Calculated properties

DFT-r2SCAN predicts that a neutral vacant selenium site (site 3 of 4) in W3VS4Se4 (space group P3m1) (36 atoms per supercell) has a DOS near E_F (about ±0.4 eV) of 0.108 states/eV per atom, a spin polarization near the Fermi level of -42.10 %, a cell spin magnetic moment of 2.84 Bohr magnetons and a highest spin magnetic moment among all atomic sites of 0.961 Bohr magnetons. DFT (LDA) gives PuWC2 (space group Pnma) a DOS near E_F (about ±0.4 eV) of 1.347 states/eV per atom and a highest spin magnetic moment among all atomic sites of 3.895 Bohr magnetons. DFT-HSE06 predicts that a neutral Rh vacancy in RhAu2Bi4 (space group C2/m) (28-atom cell) has a DOS near E_F (about ±0.4 eV) of 0.395 states/eV per atom. DFT (LDA) predicts that a neutral zirconium-on-zinc antisite defect in Sc2ZrZn (space group P4/mmm) (32 atoms per supercell) has a DOS near E_F (about ±0.4 eV) of 1.266 states/eV per atom. DFT-r2SCAN gives Hf3Ga3Al4Tl2 (space group F222) a DOS near E_F (about ±0.4 eV) of 0.271 states/eV per atom and an energy of mixing ΔE_mix (reference states: HfGaAl2 and HfGaTl2, both in space group I4/mmm) of 23.98 meV atom⁻¹. r2SCAN+rVV10 gives RuAsO4 (space group I41md) a DOS near E_F (about ±0.4 eV) of 0.369 states/eV per atom. SOGGA predicts that zirconium at the titanium position in Ti2WNi (space group Fm-3m) (substitution level 1/16) has a DOS near E_F (about ±0.4 eV) of 0.731 states/eV per atom. DFT-HSE06 predicts that Ta4GeS7 (space group R3m) (far pair) has a DOS near E_F (about ±0.4 eV) of 0.343 states/eV per atom. r2SCAN+SOC gives cadmium at the aluminum position in Sc3Pt2Al (space group C2/m) (substitution level 1/6) a DOS near E_F (about ±0.4 eV) of 0.561 states/eV per atom. SCAN+rVV10 predicts that K substituting for Sr (next to 12 Al, 3 Ca and 1 Sr) in Sr3CaAl8 (space group R3m) (1 in 12) has a DOS near E_F (about ±0.4 eV) of 0.509 states/eV per atom. BEEF-vdW gives a neutral vacant phosphorus site in BaZn3P3 (space group Pm-3n) (28 atoms per supercell) a DOS near E_F (about ±0.4 eV) of 0.218 states/eV per atom. DFT-HSE06 predicts that cobalt at the copper position (next to 8 Al and 4 Pt) in Pt3Cu2Al3 (space group P4mm) (substitution level 1/8) has a DOS near E_F (about ±0.4 eV) of 0.275 states/eV per atom. DFT-r2SCAN gives bismuth at the silicon position (site 1 of 3) in Co6HfZr2Si6 (space group I4/mmm) (Bi doping level: 4.17%) a DOS near E_F (about ±0.4 eV) of 0.517 states/eV per atom. r2SCAN-L predicts that Mg2Au9Ag (space group P4/mmm) has a DOS near E_F (about ±0.4 eV) of 0.286 states/eV per atom. DFT-r2SCAN gives Nb3VCu8 (space group C2/m) a DOS near E_F (about ±0.4 eV) of 0.561 states/eV per atom and an energy of mixing ΔE_mix (reference states: NbCu2 and VCu2, both in space group Immm) of 0.596 meV atom⁻¹. r2SCAN-L gives TaIr3Al2 (space group P4/mmm) a DOS near E_F (about ±0.4 eV) of 0.302 states/eV per atom.